| compound | space group | system | theory | remark | result |
|---|---|---|---|---|---|
| monoclinic Pt4S2Se3Te3 | Cm | two-dimensional crystal, 2-layer | DFT-LDA | - | density of states within about 0.2 eV of the Fermi level 0.293 states/eV per atom |
| Zr3Pt2AuAl3 | P-62m | - | SOGGA | - | density of states within about 0.2 eV of the Fermi level 0.505 states/eV per atom |
| (100) tetragonal TiIn3 surface | I4/mmm | 4.2 Å thick film | HSE06 hybrid DFT | doubtful | density of states within about 0.2 eV of the Fermi level 0.672 states/eV per atom |
| ZrTi2VN4 | R-3m | - | DFT (PBEsol) | - | density of states within about 0.2 eV of the Fermi level 0.464 states/eV per atom; shear modulus (Hill average) 182.3 GPa; Young's modulus (Hill average) 453.9 GPa; elastic constant C11 516.5 GPa; elastic constant C12 161.1 GPa; elastic constant C13 203.1 GPa |
| (001) orthorhombic Ni2B surface | Pnma | 9.3 Å thick film | optB86b-vdW | - | density of states within about 0.2 eV of the Fermi level 0.558 states/eV per atom |
| monoclinic Ca2Mg3Au2Ga | Cm | - | SOGGA | - | density of states within about 0.2 eV of the Fermi level 0.490 states/eV per atom |
| (100) orthorhombic TaFeSi surface | Pnma | 6.1 Å thick film | HSE06 hybrid DFT | - | density of states within about 0.2 eV of the Fermi level 0.290 states/eV per atom; spin polarisation near the Fermi level -16.89 %; largest spin moment on one atom 3.175 μB |
| (001) orthorhombic ZrNb2Mo2 surface | Cmcm | 4.7 Å thick film | BEEF-vdW | - | density of states within about 0.2 eV of the Fermi level 1.256 states/eV per atom |
| (110) tetragonal La5PtZn4 surface | P4/mmm | 10.5 Å thick film | optB88-vdW | - | density of states within about 0.2 eV of the Fermi level 0.846 states/eV per atom |
| (110) tetragonal HfZrAuAg surface | P4mm | 7.3 Å thick film | HSE06 hybrid DFT | - | density of states within about 0.2 eV of the Fermi level 0.592 states/eV per atom |
| monoclinic Sn2SiGe2 | C2/m | - | r2SCAN meta-GGA | - | density of states within about 0.2 eV of the Fermi level 0.474 states/eV per atom |
| (101) tetragonal Sc2As surface | P4/nmm | 13.9 Å thick film | OFR2 | - | density of states within about 0.2 eV of the Fermi level 1.113 states/eV per atom |